(1 1 0)-oriented L10 PtFe surface (space group P4/mmm), 5.7 Å slab | PBEsol | work function: 5.1 eV